Computed values

At the harmonic transition-state theory on optB88-vdW//rev-vdW-DF2 level, the reaction SiCl2OH* → SiClOH* + Cl* on Si-terminated hexagonal MoSi2(10-11) (remark: the same calculation in rev-vdW-DF2 missed its lab check on barriers) shows a log₁₀ of the forward rate constant k$_f$ (s⁻¹) at 200 °C of 8.6, a log₁₀ of the forward rate constant k$_f$ (s⁻¹) at 300 °C of 9.4, a log₁₀ of the forward rate constant k$_f$ (s⁻¹) at 400 °C of 9.9 and a log10 of the reverse reaction rate per site in s⁻¹ at unit coverages and 300 °C of 7.1.
According to transition-state theory on optB88-vdW//r²SCAN+rVV10, the reaction Ru(C6H6)(chd) → Ru(chd)* + C6H6* (Ru(C6H6)(chd) = (benzene)(1,3-cyclohexadiene)ruthenium) at a full inhibitor layer of (dimethylamino)trimethylsilane (bound by SiMe3(NMe2) → SiC5H14N* + ½ H2; 1.9 per nm²) on bare ruthenium(0001) (lateral cell area 1.57 nm², under 10 Pa of gas) (remark: not checked against measurements; from a constrained structure, not a true saddle; the inhibitors move aside, over an unknown barrier; the top may be a constrained point on the way into the layer; with estimated vibrations) has a log10 of the first-order rate constant for reaction of the adsorbed species, in s⁻¹, at 250 °C of 5.7.
According to HSE06, wurtzite AlN with Ga on 16.7% of the cation sites and Lu on 16.7% of the cation sites (stress-free, one quasi-random Al32Ga8Lu8N48 cell) has a static dielectric constant perpendicular to c at fixed strain of 8.81 and a static dielectric constant along c at fixed strain of 10.74.
According to optB88-vdW//rev-vdW-DF2, the CHC adsorbate layer on the Si termination of TiSi(210) (axis convention b < c < a) (surface cell area 0.97 nm²) (remark: not checked against measurements; the surface itself rearranges; at best metastable in rev-vdW-DF2; lies above a mixture of thinner and denser layers in rev-vdW-DF2) has a mean energy of formation per adsorbate from CH$_4$(g) and H$_2$(g) at 8.2 per nm² of 3.34 eV.
According to r2SCAN, Ca-doped polar orthorhombic ZrO$_2$ (Pca2₁) with Ca on 3.12% of cation sites and charge-compensating vacancies on 1.56% of O sites (epitaxial constraint: polar phase (111), biaxial strain 0%, orientation of lowest energy for this phase, 1 SQS, Zr$_{31}$CaO$_{63}$) (remark: not checked against measurements) has a total energy relative to the ferroelectric orthorhombic (Pca2_1) film of 0.0 meV per formula unit.
According to RPBE//rev-vdW-DF2, bond cleavage in CH$_3$CH$_2$CH$_2$* yielding CH$_3$CHCH$_2$* and H* on the Mo/N-terminated (001) facet of β-phase Mo$_2$N (remark: not checked against measurements) has a reaction energy E$_{rxn}$, non-interacting separate adsorbates of 0.21 eV.
According to scalar-relativistic r²SCAN, a pair of neutral P and In atoms in vacuum (Φ = V/V$_C$, with V$_C$ the bare-nucleus Coulomb repulsion, lowest electronic state found) (remark: not checked against measurements) has a screening function φ(1.2 Å) of 0.00530, a screening function φ(1.3 Å) of 0.00378, a screening function φ(1.4 Å) of 0.00265, a screening function φ(1.5 Å) of 0.00180, a screening function φ(1.6 Å) of 0.00117 and a screening function φ(1.8 Å) of 0.000355.
At the RPBE//rev-vdW-DF2 level, C2H2 adsorbed on Rh(211) (remark: the same calculation in rev-vdW-DF2 missed its lab check) shows an adsorbate binding energy (negative = attractive) of -2.25 eV and a formation energy relative to CH$_4$(g) and H$_2$(g) of 2.29 eV.
According to optB88-vdW//rev-vdW-DF2, Al(N(CH$_3$)$_2$)2F on Al-terminated Al$_3$Ta(110) (remark: the same calculation in rev-vdW-DF2 missed its lab check) has an adsorbate binding energy (negative = attractive) of -3.11 eV and a formation energy (reference states: Al(s), CH$_4$(g), NH$_3$(g), HF(g), H$_2$(g)) of -1.49 eV.
According to B2GP-PLYP-D3(BJ)//ωB97X-D3(BJ), the gas-phase ion-pair formation e⁻ + InMe2(SiCl3) → InMe(SiCl3)⁺ + CH3⁻ + e⁻ (remark: not checked against measurements) has a thermodynamic threshold (T = 0 K) of 8.91 eV.
At the ωB97M-V//ωB97X-D3(BJ) level, the gas-phase dissociation TiCp2Cl⁻ → TiCp2 + Cl⁻ (remark: not checked against measurements) shows an energy change on dissociation at 0 K of 1.49 eV.
According to r2SCAN, tungsten diffusion via vacancies in Mo$_2$C (space group No. 60) (substituting for Mo, with an Mo vacancy partner, cell setting a < c < b, rich conditions bounded by the elemental phases or by spontaneous vacancy formation, other compounds neglected) (remark: this method missed its lab check; diffusion in real samples may be far faster) has an activation energy of diffusion with equilibrium vacancies, Mo-rich of 5.18 eV and an activation energy of diffusion with equilibrium vacancies, C-rich of 4.92 eV.
According to HSE06 on r²SCAN geometries, an In atom (bonded to 5 O; 2.85 Å from the defect) at interstitial H (charge +1; as a hydroxyl; nearest metals Zn at 2.4 Å, Zn at 2.4 Å, In at 2.7 Å, In at 2.8 Å and In at 2.8 Å) in amorphous In-Ga-Zn-O (In:Ga:Zn = 2:1:3) (remark: such values missed their lab check, which had only other elements; a learned potential made the glass) has a nuclear quadrupole interaction constant C_Q(¹¹⁵In) of -253 MHz.
At the PBEsol level, the band of the scissor of SiH2 bonded to two Si (one mode per cell) at the reacting site before the step Cl* + H* → HCl(g) (with both atoms from the first of two neighbouring top atoms that aren't dimerised (SiH-Cl and SiH-H); each site atom also has an outer H) on otherwise H-covered Si(001)-2×1 (2.4 nm² cell) (remark: not checked against measurements; rough, from few k-points) shows an absolute IR intensity A per cell (E ∥ surface, both directions summed) of 4.4 km/mol.
At the r2SCAN level, an O vacancy near the interface of SiO2 on Si(001) (model 2) (1.4 Å into the amorphous SiO2 from interface 1, total charge +1, reaction: Si-H-Si → Si-Si + H on a nearby anion) (remark: one path at one site in one model; only H's modes are counted; not checked against measurements) shows a zero-point energy correction to the forward activation energy, with hydrogen of -0.066 eV, a zero-point correction to the forward migration or reaction barrier for ²H of -0.046 eV, a ZPE correction to the reverse activation energy (H) of -0.167 eV, a ΔZPE of the reverse barrier with deuterium of -0.118 eV, a ZPE correction to ΔE$_{rxn}$ with ordinary hydrogen (protium) of 0.101 eV and a ZPE(final state) − ZPE(initial state), D isotope of 0.072 eV.
At the r2SCAN level, F_O in amorphous In-Zn oxide (In:Zn = 1:3) (charge -1, as a fluoride ion, with two electrons trapped near it, with F bonded to In at 2.14 Å, In at 2.18 Å, In at 2.20 Å) (remark: a learned potential made the glass; in a larger cell the conduction band may take its electrons) shows a highest harmonic wavenumber of the defect with the host atoms frozen of 420 cm^-1 and a q$_{Bader}$ of that F of -0.79 e.
According to r²SCAN+rVV10//PBE0-D3(BJ), the gas-phase reaction RuO2 → RuO + O (remark: not checked against measurements; spin-orbit coupling is treated only roughly) has a heat of reaction, ΔH, at 298 K of 520.0 kJ mol⁻¹.
According to r²SCAN-D4//ωB97X-D3(BJ), the gas-phase dissociation ZnEt(nPr) → Zn(nPr) + C2H5 (remark: not checked against measurements) has a bond cleavage energy at 0 K of 2.56 eV.
At the PBEsol on r²SCAN+rVV10 geometries level, perovskite SrTiO3 with 1 N for O and 1 F for O in 4 formula units (lowest arrangement found, stress-free, space group Pm, pseudocubic axes a ≤ b ≤ c) (remark: this method missed its lab check; functionals give different space groups) shows an electronic contribution to the permittivity along a of 6.07, a bb component of the electronic dielectric tensor of 6.06 and an ε$_∞$ (E ∥ c) of 6.08.
At the r2SCAN level, monoclinic (P21/c) HfO2 with Al on 12.5% of the cation sites, Ti on 6.25% of the cation sites and compensating vacancies on 3.12% of the O sites (stress-free, one quasi-random Hf26Al4Ti2O62 cell) (remark: not checked against measurements) shows a shortest cell edge in the pseudocubic setting of 5.069 Å, a median of the three pseudocubic lattice parameters of 5.092 Å and a longest cell edge in the pseudocubic setting of 5.267 Å.
At the r²SCAN + a Boltzmann-Landauer line model level, a polycrystalline Ir (fcc) line with a 1 nm nonconducting liner (AR = 2 (depth/width), T = 295 K, fully diffuse walls (p = 0), grain size equal to line width) (remark: not checked against measurements; some of the line model's inputs missed their lab checks; the functionals differ widely on the bulk resistivity) shows a normalized line resistance R/L for a 8 nm trench width of 2110 Ω/μm, a normalized line resistance R/L for a 10 nm trench width of 1020 Ω/μm, a normalized line resistance R/L for a 15 nm trench width of 299 Ω/μm, a normalized line resistance R/L for a 20 nm trench width of 134 Ω/μm, a normalized line resistance R/L for a 50 nm trench width of 13.5 Ω/μm and a normalized line resistance R/L for a 12 nm trench width of 577 Ω/μm.
At the rev-vdW-DF2 level, a single Cl-for-Si substitution 2.5 Å under the mixed Ni–Si termination of NiSi(111) (c > a > b cell setting) (remark: this method missed its lab check on pure metals) shows an E$_{sub}$ (Cl from HCl(g) − ½H$_2$(g), Si to Si(s)) of 2.97 eV and a seg. energy (ref. like site at depth 4.9 Å, negative favors this site) of 0.05 eV.
According to r²SCAN+rVV10//rev-vdW-DF2, the sublimation 1/2 Ga2(C7H17N2)2Cl2H2(s) → GaC7ClH18N2(g) (C7H17N2 has SMILES CN(C)CC(C)(C)C[NH-]) (crystalline molecular solid, P21/c symmetry, primitive-cell Z = 2) (remark: the same calculation in rev-vdW-DF2 missed its lab check on differences between like compounds) has a sublimation energy excluding zero-point and thermal contributions of 135.0 kJ mol⁻¹ and an estimated sublimation enthalpy ΔH$_{sub}$ at 298 K (static ΔE$_{sub}$ − 2RT) of 130.1 kJ mol⁻¹.
According to B2GP-PLYP-D3(BJ)//ωB97X-D3(BJ), gaseous SiMe2(CF3) (name: dimethyl(trifluoromethyl)silicon) (remark: not checked against measurements) has a vertical ionisation energy (VIE) of 8.34 eV, an adiabatic ionization energy (AIE) of 7.24 eV, a vertical electron affinity of 0.95 eV and a first VDE of the corresponding monoanion of 2.26 eV.